Calculated properties

CHGNet 0.3.0 (machine-learned potential) gives Si3GeC2 (space group Cc, #9) (biaxially strained by -1.2% in the (001) plane) a strain energy of 3.265 meV/atom and an average of the two in-plane principal stresses (tension taken as positive) of -3.358 GPa. DFT (PBEsol) predicts that R8 Si (biaxially strained by -1% in the (0001) plane) has a strain energy of 2.127 meV/atom and an average of the two in-plane principal stresses (tension taken as positive) of -1.937 GPa. DFT (PBEsol) gives Al2AsSb (space group R3m, #160) (biaxially strained by +1% in the (0001) plane) a strain energy of 2.020 meV/atom and an average of the two in-plane principal stresses (tension taken as positive) of 1.255 GPa. r2SCAN+rVV10 gives W4SSe7 (space group Cm) (-1.5% uniaxial strain along [100]) a strain energy of 0.812 meV/atom and a σ (uniaxial, tension positive) of -0.795 GPa. PET-OMAD-S (machine-learned potential) predicts that Bi6SrBa (space group P4/mmm, #123) ([100] axis strained by -3%, remaining dimensions unchanged) has a strain energy of 6.009 meV/atom and a σ (uniaxial, tension positive) of -2.092 GPa. PET-OMAD-S (machine-learned potential) gives Nb4AlTe8 (space group F-43m) (-3% biaxial strain in the (111) plane) a strain energy of 16.08 meV/atom and an average of the two in-plane principal stresses (tension taken as positive) of -3.548 GPa. PET-OMAD-S (machine-learned potential) gives FeNi2O4 (space group Fd-3m) (+1.6% biaxial strain in the (001) plane, other dimensions held) a strain energy of 6.544 meV/atom and an average of the two in-plane principal stresses (tension taken as positive) of 7.034 GPa. rigid-ion Morse (force field) predicts that Sn4ZnMgO10 (space group Amm2, #38) (+2% equibiaxial strain in (001), other strain components zero) has a strain energy of 11.35 meV/atom and an average of the two in-plane principal stresses (tension taken as positive) of 6.666 GPa. MACE-MPA-0 (machine-learned potential) predicts that ZrTiN2 (space group P2/m) (+1.2% uniaxial strain along [001]) has a strain energy of 1.397 meV/atom and a σ (uniaxial, tension positive) of 3.417 GPa. PET-OMat-S (machine-learned potential) gives Co3SeSn2Te (space group R3m, #160) (biaxially strained by -3% in the (10-10) plane) a strain energy of 16.88 meV/atom and an average of the two in-plane principal stresses (tension taken as positive) of -5.346 GPa. MACE-MPA-0 (machine-learned potential) predicts that GaAlAsSb (space group Pmm2) (+1% uniaxial strain along [100]) has a strain energy of 0.659 meV/atom and a σ (uniaxial, tension positive) of 0.787 GPa. PET-OMat-S (machine-learned potential) predicts that Al2GaN3 (space group C222, #21) (+3% equibiaxial strain in (100), other strain components zero) has a strain energy of 24.28 meV/atom and an average of the two in-plane principal stresses (tension taken as positive) of 11.04 GPa. PET-OMat-S (machine-learned potential) predicts that Li4SiGeO6 (space group Cm, #8) (+2.4% [001] uniaxial strain) has a strain energy of 2.298 meV/atom and a σ (uniaxial, tension positive) of 2.938 GPa. DFT (PBE) gives SiGe (space group P63mc) (-4.5% biaxial strain in the (0001) plane) a strain energy of 58.18 meV/atom and an average of the two in-plane principal stresses (tension taken as positive) of -9.891 GPa. r2SCAN meta-GGA gives In4PAs3 (space group R3m, #160) (-2.4% [11-20] uniaxial strain) a strain energy of 4.294 meV/atom and a σ (uniaxial, tension positive) of -2.067 GPa. rVV10 gives WTaO4 (space group P-6m2, #187) (biaxially strained by +1.5% in the (0001) plane) (remark: doubtful) a strain energy of 9.725 meV/atom. rigid-ion Morse (force field) gives SnSiO4 (space group Cmmm, #65) (biaxially strained by -0.75% in the (010) plane) a strain energy of 2.496 meV/atom and an average of the two in-plane principal stresses (tension taken as positive) of -5.376 GPa. PET-OMat-S (machine-learned potential) predicts that Al6ZnHg (space group P4/mmm, #123) (biaxially strained by -2.4% in the (110) plane) has a strain energy of 2.672 meV/atom and an average of the two in-plane principal stresses (tension taken as positive) of -1.106 GPa. SevenNet-l3i5 (machine-learned potential) gives rhombohedral CsGeCl3 (space group R3m) (+1.5% biaxial strain in the (0001) plane) a strain energy of 0.826 meV/atom and an average of the two in-plane principal stresses (tension taken as positive) of 0.252 GPa. DFT (PBE) gives an isolated sheet of In2SeS (uniaxially strained by +4.8% along a shortest lattice vector) a strain energy of 10.40 meV/atom and an in-plane uniaxial stress (+ tensile, − compressive) of 2.108 N/m. DFT-LDA predicts that wurtzite ZnO (space group P63mc) (+3% uniaxial strain along [0001], other dimensions held) has a strain energy of 7.728 meV/atom and a σ (uniaxial, tension positive) of 7.303 GPa. SevenNet-0 (machine-learned potential) predicts that MnGeN2 (space group P3m1, #156) (biaxially strained by -1% in the (0001) plane) (remark: not the ground state) has a strain energy of 0.955 meV/atom and an average of the two in-plane principal stresses (tension taken as positive) of -1.262 GPa. PET-OMAD-S (machine-learned potential) predicts that GeO2 (space group C2/c, #15) (biaxially strained by +1% in the (001) plane) has a strain energy of 0.664 meV/atom and an average of the two in-plane principal stresses (tension taken as positive) of 0.669 GPa. DFT (PBEsol) gives ZrHfGe2O8 (space group I-4, #82) (biaxially strained by -1% in the (001) plane) a strain energy of 3.089 meV/atom and an average of the two in-plane principal stresses (tension taken as positive) of -4.784 GPa. DFT (PBE) predicts that ZnCdSeTe (space group P3m1, #156) (+2.4% [11-20] uniaxial strain) has a strain energy of 2.223 meV/atom and a σ (uniaxial, tension positive) of 0.883 GPa. DFT (PBE) predicts that VNbO5 (space group Cm, #8) (applied [010]–[100] shear of +6.75%) has a strain energy of 5.211 meV/atom and a τ_shear of 1.866 GPa. DFT (PBE) gives Ti2Si3C5 (space group R3m, #160) (+3% equibiaxial strain in (0001), other strain components zero) a strain energy of 27.61 meV/atom and an average of the two in-plane principal stresses (tension taken as positive) of 12.05 GPa. HSE06 hybrid DFT predicts that Zn4Hg4S7Se (space group P3m1, #156) (-1.5% [0001] uniaxial strain) (remark: doubtful: it includes the strain energy of another functional's geometry) has a strain energy of -0.680 meV/atom. PBE+D3(BJ) gives GaTlSeTe (space group P3m1, #156) (biaxially strained by -3.6% in the (0001) plane) a strain energy of 15.33 meV/atom and an average of the two in-plane principal stresses (tension taken as positive) of -2.541 GPa. EAM (force field) predicts that CoAu2Cu (space group C2/m) (-1% biaxial strain in the (100) plane) has a strain energy of 2.296 meV/atom and an average of the two in-plane principal stresses (tension taken as positive) of -2.618 GPa. PET-OMat-S (machine-learned potential) predicts that CdIr4 (space group R-3m, #166) (biaxially strained by +0.75% in the (0001) plane) has a strain energy of 2.816 meV/atom and an average of the two in-plane principal stresses (tension taken as positive) of 3.820 GPa. DFT-LDA predicts that Al2SeS (space group Pmn21) (+0.8% uniaxial strain along [100]) (remark: doubtful: it relaxed to a cell whose proportions differ from the given one's by over 8%) has a strain energy of 0.361 meV/atom and a σ (uniaxial, tension positive) of 0.654 GPa.